First-principles data

Crystal	Case	Functional	Remark	Bonded C–H distance [Å]	Δz above the uppermost heavy atom of the adsorbate-free surface [Å]
α-cristobalite SiO2(101) with 4.9 single silanols per nm²	C atom (in C6H19N3Sb; bonded to 3 H and N; C-N 1.48 Å; one of 2 alike) of reacted Sb(NMe2)3 (turned into C6H19N3Sb (with H from the slab, on O)), coverage 0.61 per nm²	r²SCAN+rVV10	other products may be lower	1.09	1.5